Computed values

Task: estimate the r2SCAN ΔSCF on r2SCAN+rVV10 geometries result for a surface N atom (bonded to 3 H and Ga; donating an H bond to N, donating an H bond to O; 0.1 Å above the adsorbate-free surface's top heavy atom) beside reacted acetylacetone (enol) (split into C5H7O2 (with no bond to the surface) and H (on N)) on GaN(10-10) slab with each top Ga terminated by a single NH₂ and each top N by a single H (adsorbed at an areal density of 1.01/nm²) (remark: its lab check passed, but had no case like this; other products may be lower).
Answer: N 1s core ionization energy (relative to the vacuum level of the surface with no adsorbate, calibrated using one experimental peak) 404.09 eV, E_B(N 1s) − E_B(substrate N 1s) 3.02 eV, N 1s CLS in the initial-state approximation, relative to the substrate peak 1.34 eV and N 1s final-state shift vs. the substrate line 1.68 eV

Task: estimate the PBEsol on rescaled r2SCAN geometries result for an additional B atom in a-TaN (average over simulation cells, zero-point energy not included) (remark: not checked against measurements; the glass itself settled at a site, which makes this unsure; a most stable site has a host atom moved to another place, and a lower one may have been missed; a learned potential made the glass).
Answer: ΔE_sol per atom at the most stable site, referenced to α-B (rhombohedral) -0.60 eV

Task: estimate the r2SCAN+rVV10 result for a rhenium adatom on platinum (111).
Answer: shortest interatomic distance to Pt at the top of the lowest hopping barrier 2.37 Å, height above the topmost atom of the clean surface at the saddle point of the lowest-barrier hop 1.68 Å, Bader partial charge at the lowest-barrier hop's transition state 0.67 e and absolute Hirshfeld spin moment of the adatom at the saddle point of the easiest hop 2.54 μ_B

Q: What does RPBE on rescaled r2SCAN geometries give for an extra Br atom in amorphous Ta2N (in one cell, at the highest saddle of the easiest endless path, with nearby atoms Ta 2.53, Ta 2.59, Ta 2.61, Ta 2.64, Ta 2.72, Ta 2.78, Ta 2.84 Å away, without zero-point energy) (remark: not checked against measurements; a cell of the glass isn't fully settled; the settled glass's own saddles weren't calculated, which makes the barrier unsure; for H in metallic glasses such barriers are mostly above the measured ones; a learned potential made the glass)?
A: The permeation activation energy (per atom, referenced to gas-phase Br₂) is 3.99 eV.

Task: estimate the PBEsol ΔSCF on r2SCAN+rVV10 geometries result for a surface Ru atom (bonded to 3 H and 9 Ru, and to N of the adsorbate; 0.2 Å above the adsorbate-free surface's top heavy atom) beside intact adsorbed (3-aminopropyl)triethoxysilane on Ru(0001), with a full layer of H in fcc hollows (coverage 0.63 per nm²) (remark: its lab check passed, but had no case like this; at best metastable, as a reacted form is lower).
Answer: Ru 3d5/2 BE (vs. E_F, one-point calibration to experiment) 279.99 eV and E_B(Ru 3d5/2) − E_B(substrate Ru 3d5/2) -0.01 eV

Q: What does HSE06 give for N_O with an additional H near the a-SiO₂/a-InGaZnO₄ interface, model 2 (depth in a-InGaZnO₄ = 6.4 Å, relative to interface 1) (remark: one site in one model; includes a wider rearrangement of the stack; not checked against measurements)?
A: The energy released on binding a free H atom, with the defect in charge state +2 both before and after is 2.43 eV.

Task: estimate the HSE06 result for a tungsten dopant on a hafnium site in ordered Hf₀.₅Zr₀.₅O₂ (space group Pc, monoclinic) (polar orthorhombic phase, Hf and Zr in alternate (001) planes, charge -1, spin 3/2, about C1 symmetry, nucleus: W with 6 O at 2.06 to 2.21 Å, part of the defect and with the most spin) (remark: transition-metal guests' couplings missed their lab check; the orbital term is left out, and may be large; the isotropic part lacks core polarization; in a test radical the isotropic part was over 25% off the all-electron value).
Answer: axial part b of the tungsten-183 hyperfine interaction (A∥ = a_iso + 2b) -2.72 MHz

Task: estimate the BEEF-vdW on rev-vdW-DF2 geometries result for an ordered monolayer of the thiol C10H5F17S (R-SH → RS* + H*, R = 1H,1H,2H,2H-perfluorodecyl, H* on a surface anion) on bare tetragonal SrTiO3(001), SrO-ended (grafting density 2.2 molecules/nm², 2 per simulation cell) (remark: not checked against measurements).
Answer: average reaction energy per adsorbate (uncoated surface and gas as reference, negative = favourable) -2.19 eV

Q: What does r2SCAN on HSE06 geometries give for a defect pair of a silicon dopant on a boron site and a carbon dopant on a nitrogen site in h-BN (at the measured lattice, charge +1, spin 1/2, about Cs symmetry, nucleus: B with 3 N at 1.44 to 1.46 Å, 2.79 Å from the atom with the most spin) (remark: in a test radical the isotropic part was over 25% off the all-electron value)?
A: The ¹¹B Fermi contact term A_iso is -1.95 MHz and the axial part b of the boron-11 hyperfine tensor (where A∥ = a + 2b) is 0.56 MHz.

Q: What does DD-PBE0 give for F on O's site in amorphous In-Ga-Zn oxide (In:Ga:Zn = 5:1:3) (remark: a learned potential made the glass; not checked against measurements; a lower hop is often missed; one hop doesn't show how mobile it is)?
A: The SD of the lowest hop barrier over sites, F hopping at charge +1 is 0.55 eV.

Task: estimate the PBEsol on r2SCAN geometries result for interstitial Be in amorphous Ta₇₅Si₂₅ (initial guess: largest voids, structure relaxed, mean across sites) (remark: the same calculation in r2SCAN missed its lab check; a learned potential made the glass; single hops understate the barrier to diffusion).
Answer: smallest single-jump activation barrier 1.12 eV and solution energy at the saddle point of the lowest-barrier hop, relative to bulk Be 1.25 eV

Task: estimate the r2SCAN+rVV10 result for an unsupported (110) nanosheet comprising 6 cationic layers of t-ZrO₂ (P42/nmc) (indexed with a = 3.6 Å, b = 3.6 Å, c = 5.2 Å, 2 × (O → NH) per 26 Å² on each surface) (remark: not checked against measurements; the bare film is only metastable; it may have no barrier to the lower form; only metastable).
Answer: formation energy per NH replacing one O of the pristine slab, using NH₃ and producing H₂O (negative if favorable) 0.911 eV

Task: estimate the r2SCAN result for H on Se's site in Zn4SeS3 (space group P-43m) (an ordered alloy).
Answer: Bader charge of the H atom in charge state +1 -0.46 e and Bader charge of the H atom in charge state -1 -0.45 e

Task: estimate the optB88-vdW//rev-vdW-DF2 result for the reaction Co(cyclo[C(CHCH3)CHCHCHCH])(EtCp)* → Co(EtCp)* + cyclo[C(CHCH3)CHCHCHCH]* on Si-terminated CoSi2(111) precovered with 16.1 Si per nm² (simulation cell of 1.49 nm² in the surface plane) (remark: this method puts whole depositions too far uphill).
Answer: reaction energy relative to isolated adsorbed species, without coadsorbate interactions -1.27 eV

Q: What does HSE06 give for a Si vacancy near the interface of HfO2 on Si(001) (1.6 Å into the Si from interface 2, the lower (001) face of Si against HfO2, at a site bonded to 4 Si) (remark: one site in one model; a nearby site is lower; a lower state of another sort isn't counted; includes a wider rearrangement of the stack; not converged with the cell's size; a charge may be bound only by the small cell; this method missed its lab check)?
A: The effective electron correlation energy, U_eff, of the defect in charge state -1 is 0.65 eV.

Q: What does HISS + transition-state theory with r2SCAN prefactors give for O-site vacancy in a low-density amorphous InGaZnO₄ model (4.75 g/cm³) (168-atom model no. 5) (remark: a learned potential made the glass; not checked against measurements; corrected for the glass's own relaxation)?
A: The lg(D / cm² s⁻¹) at 100 °C for q = +2 is -21.3, the lg(D / cm² s⁻¹) at 200 °C for q = +2 is -17.1, the lg(D / cm² s⁻¹) at 300 °C for q = +2 is -14.3 and the lg(D / cm² s⁻¹) at 400 °C for q = +2 is -12.5.

Q: What does PBEsol give for the band of the Si-H stretch of SiH bonded to two Ge and Si (one mode per cell) at the reacting site before the step H* + H* → H2(g) (at neighbouring atoms of two dimers in one row (Si-H and Si-H)) on otherwise clean Si0.25Ge0.75(001)-2×1 (lateral cell size 2.5 nm²) (remark: not checked against measurements; rough, from few k-points)?
A: The in-plane IR intensity per cell (x + y) is 8.4 km/mol.

Q: What does rev-vdW-DF2 give for the elementary step IrO(CH₂CHCHCH₂)* + * → Ir(CH₂CHCHCH₂)* + O* on Ir(211) (remark: this method missed its lab check)?
A: The forward barrier E_a,fwd, referenced to the adsorbed reactant is 0.56 eV.

Q: What does ωB97X-D3(BJ) give for the product adduct in the gas-phase ligand-exchange reaction of RuF₅ with GeH₄ to give RuHF₄ and GeH₃F (quartet state)?
A: The Ru–F distance (bond broken in the reaction) is 2.29 Å, the Mayer bond order of the Ru–F bond broken in the reaction is 0.17, the Ge–H distance (bond broken in the reaction) is 4.98 Å, the Mayer bond order of the Ge–H bond broken in the reaction is 0.00, the Ru–H separation for the bond created by the reaction is 1.55 Å and the Mayer bond order of the new Ru–H bond made by the reaction is 0.92.

Q: What does r2SCAN on r2SCAN+rVV10 geometries give for a free-standing (001) film of 6 cation layers cut from antipolar orthorhombic (Pbca) ZrO2 (indexed on a 10.1 × 5.3 × 5.1 Å cell, bare, doped with 1 Al for Zr and 1 interstitial H per 53 Å² cell, dopants in the second cation layer) (remark: the same calculation in r2SCAN+rVV10 missed its lab check; includes a lasting rearrangement of the host; includes a lasting rearrangement of the host with the dopants in the middle; includes a rearrangement of a face with the dopants in the middle)?
A: The solute segregation energy E_segr from the film's mid-thickness (negative for favourable segregation) is -1.133 eV per Al.

Task: estimate the r2SCAN result for Cr at the coincidence interface of Mo(001) with TiN(001) (substituting on the most compressed Mo site, one solute atom per 0.79 nm², matched at 8:9 surface cells, rotated by 45°, TiN strained by -0.7% and -0.7%) (remark: not checked against measurements; an idealized interface, with no sites tried inside the TiN).
Answer: energy of the segregated solute minus that of the solute on a substitutional site in bulk Mo -0.63 eV

Q: What does HSE06 ΔSCF on r2SCAN+rVV10 geometries give for a C atom (in C10H16, which has no bond to the surface; bonded to H and 3 C) of reacted Sr(C5Me5)2 (split into C10H15Sr (on O) and C10H16 (with H from the slab, with no bond to the surface)) on α-cristobalite SiO₂(101) surface with 4.9 single silanol groups per nm² (adsorbed at an areal density of 0.61/nm²) (remark: its lab check passed, but had no case like this; other products may be lower)?
A: The C 1s core ionization energy (relative to the vacuum level of the surface with no adsorbate, calibrated using one experimental peak) is 290.10 eV.

Task: estimate the HSE06 ΔSCF result for an O atom (bonded to 3 Ga at 1.82 to 1.98 Å; 4.4 Å from the defect's centre; 5.9 Å into the β-Ga2O3 from the interface) at an O vacancy with added 2 H (charge +4; 2.5 Å into the β-Ga2O3 from the interface) in a stack of amorphous Al₂O₃ on (-201) β-Ga₂O₃ (remark: atoms' shifts narrowly missed their lab check; one small model of the interface; the glass has partly ordered; includes a wider rearrangement of the stack; atoms move off their sites; the passivant doesn't stay bonded at the defect).
Answer: O 1s binding-energy shift (ΔE_B) with respect to the average line in the β-Ga₂O₃ without the defect 0.62 eV

Task: estimate the ωB97M-V/C-PCM//B3LYP-D4 result for the oxidation of the Ge-Ge bond in the SiGe cluster model Ge(SiH₃)₂(OH)-GeH₃ by aqueous H₂O₂ (one-step oxidation pathway at c_etchant = 1 M, model with 3 additional explicit H₂O) (remark: this method missed its lab check).
Answer: Gibbs free energy of activation from the separated reactants, 2 × Ge–O formed, Ge–Ge and O–O broken, T = 25 °C 147.2 kJ mol⁻¹